| Formula | Symmetry | System | Theory | Remark | Result |
|---|---|---|---|---|---|
| Mo(110)-(2×1) with 0.5 ML of O in threefold hollow sites | - | surface Mo atom (bonded to 2 O and 10 Mo, and to Zn of the adsorbate; 1.1 Å below the adsorbate-free surface's top heavy atom) beside reacted ZnEt2 (split into C2H5Zn (on Mo) and C2H5 (on Mo)), surface concentration Γ = 0.89 nm⁻² | r2SCAN ΔSCF on r2SCAN+rVV10 geometries | its lab check passed, but had no case like this; other products may be lower | binding energy of the Mo 3d5/2 photoemission line (zero at the Fermi level, calibrated using one measured line) 228.23 eV; Mo 3d5/2 CLS relative to the substrate component 0.34 eV; initial-state contribution to the substrate-referenced molybdenum 3d5/2 binding-energy shift 0.40 eV; Mo 3d5/2 final-state shift vs. the substrate line -0.06 eV |
| bare Ru(0001) surface | - | tricarbonyl(trimethylenemethane)ruthenium adsorbed on a full inhibitor layer of methanesulfonic acid (bound by MeSO3H → CH3SO3* + ½ H2; 5.7 per nm²), 1.57 nm² periodic slab, gas held at 10 Pa | transition-state theory on rev-vdW-DF2//r2SCAN+rVV10 | not checked against measurements; with estimated vibrations | log10 θeq of the intact molecule at 250 °C, neglecting reactions -11.3 |
| amorphous oxide with a metal composition of In:Ga:Zn = 1:1:2 | - | Zn atom (neighbours O at 1.94, 1.97, 1.99 and 2.08 Å; nearest metal Ga at 2.77 Å; 3.69 Å from the defect) at an O vacancy (charge +1; the missing O was bonded to 2 In and 1 Ga; nearest metals Ga at 1.8 Å, In at 2.2 Å, In at 2.2 Å, Ga at 3.3 Å and Ga at 3.5 Å) | LAK on r2SCAN geometries | not checked against measurements; a learned potential made the glass; it may ionize in a larger cell; the isotropic part lacks core polarization; this form is never the stable one in HSE06 | contact hyperfine coupling to the Zn-67 nucleus 19.5 MHz; ⁶⁷Zn HFC tensor principal value of least magnitude 18.7 MHz; ⁶⁷Zn hyperfine tensor eigenvalue of second-largest magnitude 19.5 MHz; principal value of A(⁶⁷Zn) with the largest magnitude 20.2 MHz |
| the gas-phase ligand exchange SiH2I2 + SiH2Cl2 → SiHClI2 + SiH3Cl | - | - | transition-state theory with Eckart tunneling on ωB97M-V//ωB97X-D3(BJ) | not checked against measurements | common logarithm of the high-pressure limiting rate coefficient in cm³ molecule⁻¹ s⁻¹ at 100 °C -39.1; common logarithm of the high-pressure limiting rate coefficient in cm³ molecule⁻¹ s⁻¹ at 200 °C -34.0; common logarithm of the high-pressure limiting rate coefficient in cm³ molecule⁻¹ s⁻¹ at 300 °C -30.6; common logarithm of the high-pressure limiting rate coefficient in cm³ molecule⁻¹ s⁻¹ at 400 °C -28.2 |
| 3R-MoS2 | - | As-for-Mo substitution (As_{Mo}) | r2SCAN+rVV10 with HSE06 band edges | this method missed its lab check | most positive stable charge state 0.00 e |
| hydroxylated monoclinic HfO2(-111), with 2.3 terminal OH and 2.3 bridging OH per nm² | - | surface Hf atom (bonded to 7 O; 1.8 Å below the adsorbate-free surface's top heavy atom) beside reacted HBr (split into Br (on Hf) and H (on O)), coverage 0.76 per nm² | PBEsol ΔSCF on r2SCAN+rVV10 geometries | its lab check passed, but had no case like this; other products may be lower; less sure for a transition metal in a compound | Hf 4f7/2 CLS relative to the substrate component 0.14 eV |
| zinc-blende InP | - | O-for-P substitution (O_{P}), charge 0, spin 1/2, about Td symmetry, nucleus: P with 4 In at 2.55 to 2.58 Å, 4.09 Å from the atom with the most spin, mean of 12 alike | DD-PBE0 on HSE06 geometries | - | N↑ − N↓ in the atom's Voronoi cell 0.022 electrons |
| tetragonal Zr-Al compound Zr5Al3 | I4/mcm | - | optB88-vdW//rev-vdW-DF2 | not checked against measurements | harmonic-level free energy change on formation from the elements at 200 °C -0.364 eV/atom; harmonic-level free energy change on formation from the elements at 300 °C -0.361 eV/atom; harmonic-level free energy change on formation from the elements at 400 °C -0.358 eV/atom |
| an intermediate of the gas-phase ligand exchange AlH(CH3)2 + BH3 → AlH2(CH3) + BH2CH3 | - | singlet, with both the old and the new bonds | ωB97X-D3(BJ) | - | r_B–C (bond formed during the reaction) 1.70 Å; B-C MBO (bond formed on reaction) 0.82 |
| H-terminated Si(001)-(2×1) with one C atom in the nearest equivalent surface site not bonded to the reaction site | - | reaction H* + H* → H2(g) (recombinative desorption) at the two atoms of one dimer (Si-H and Si-H), 2.36 nm² simulation cell | r2SCAN+rVV10 | this method missed its lab check on barriers | activation energy Ea 2.66 eV; Eb,rev referenced to the adsorbed products 0.50 eV |
| bare Si(100), with buckled dimers (p(2×2)) | - | one impact of a neutral 5 eV Cl atom, incident along the normal, on a line that passes 1.79 Å from Si at the top and 0.84 Å from Si 1.4 Å below the top, slab at 0 K, depths below the host's highest atom, negative above it | r2SCAN molecular dynamics | one trajectory, not a mean | instantaneous slab kinetic energy (t = 59.3 fs) 3.53 eV; instantaneous slab kinetic energy (t = 80.6 fs) 3.82 eV; instantaneous slab kinetic energy (t = 109.8 fs) 2.18 eV; instantaneous slab kinetic energy (t = 151.8 fs) 1.48 eV; instantaneous slab kinetic energy (t = 193.8 fs) 3.07 eV; instantaneous slab kinetic energy (t = 235.8 fs) 3.84 eV |
| cubic Ta | Im-3m | [100] tensile test at a constant confining pressure of 8 GPa, other stresses relaxed, stress and strain measured from the hydrostatically compressed state | PBEsol | not checked against measurements | ideal tensile strength (first maximum of the true stress) 17.2 GPa; critical engineering strain εc at peak tensile stress 16.7 % |
| polar dissociation of [InF3]2(g) into InF3⁺ and InF3⁻ by electron impact | - | - | ωB97M-V//ωB97X-D3(BJ) | not checked against measurements | thermochemical onset at 0 K 12.54 eV |
| aqueous SiF3-OSiH3 + NH3 reaction (Si–O cleavage, SiO2 cluster model) | - | 3 extra explicit H2O, [etchant] = 1 M, associative pathway | PBE0-D3(BJ)/SMD//B3LYP-D4 | this method missed its lab check | ΔG‡ of TS4 (Si–O bond scission) measured from the separated reactants at 25 °C 26.0 kJ/mol; relative Gibbs energy of the post-reaction complex (25 °C, separated reactants as zero) 4.6 kJ/mol |
| the gas-phase ion-pair formation e⁻ + GeCl2(OMe) → GeCl2⁻ + OCH3⁺ (rearranged) + e⁻ | - | - | PBE0-D3(BJ)//ωB97X-D3(BJ) | not checked against measurements | thermochemical onset at 0 K 7.50 eV |
| (111) superlattice composed of the perovskites SrTiO3 and SrZrO3 | - | 3/1 cation-plane stacking, zero stress, P-1 symmetry | r2SCAN+rVV10 | not checked against measurements | largest O displacement magnitude u_max from ideal positions 0.31 Å |